tetragonal Cs$_2$HgO$_2$(001) with a tetragonal Nb$_5$Si$_3$(100) overlayer / r2SCAN+rVV10 / closest atomic contact across the interface 1.81 Å / interface dipole 3.31 eV
cubic GeTe(110) with an orthorhombic RbO(001) overlayer / r2SCAN+rVV10 / ideal work of separation (W$_{sep}$) 0.44 J m-2 / closest atomic contact across the interface 3.79 Å / interface dipole -2.85 eV
Fm-3m NiSi2(110) on P63mc AlN(11-20) / r2SCAN+rVV10 / closest atomic contact across the interface 1.83 Å / interface dipole 1.52 eV
cubic GaSb(110)/tetragonal ZrO$_2$(100) / r2SCAN+rVV10 with HSE06 band edges / valence band step from ZrO$_2$ to GaSb 3.88 eV / conduction band step from ZrO$_2$ to GaSb -1.20 eV
rhombohedral NaInS$_2$(10-14) with a hexagonal C(0001) overlayer / r2SCAN+rVV10 (remark: this method failed a lab check: work of separation) / ideal work of separation (W$_{sep}$) 0.30 J m-2
indium in rhodium at 500 K / r²SCAN / grain-boundary segregation free energy ΔG$_{seg}$ -0.548 eV / ΔE$_{seg}$ (deepest site) -0.780 eV / solute relaxation volume 5.347 Å^3
rock-salt TbAs(100) on hexagonal BN(0001) / r2SCAN+rVV10 with HSE06 band edges (remark: this method failed a lab check: a barrier's change between two metals on one substrate; 4f levels left out) / Schottky barrier to the conduction band 2.47 eV / Schottky barrier to the valence band 3.05 eV
tetragonal CaHI(001) with an AlB2-type YSi$_2$(10-10) overlayer / r2SCAN+rVV10 (remark: this method failed a lab check: work of separation) / ideal work of separation (W$_{sep}$) 0.35 J m-2
tetragonal NbO$_2$(100)/rhombohedral RbHoO$_2$(0001) / r2SCAN+rVV10 with HSE06 band edges (remark: 4f levels left out) / valence band step from RbHoO$_2$ to NbO$_2$ -0.31 eV / conduction band step from RbHoO$_2$ to NbO$_2$ -3.86 eV
6H-SiC(0001) contacted by Nb$_2$Se$_3$ / r²SCAN / interfacial energy 2.03 J m-2
monolayer HfS2 on Tl(0001) / r2SCAN+rVV10 with HSE06 band edges (remark: this method failed a lab check: a barrier's change between two contacts, against spectra) / Schottky barrier to the conduction band 0.239 eV / Schottky barrier to the valence band 1.815 eV
aragonite-type NdBO$_3$(101) with a tetragonal MoSi$_2$(001) overlayer / r2SCAN+rVV10 (remark: this method failed a lab check: work of separation) / ideal work of separation (W$_{sep}$) 0.88 J m-2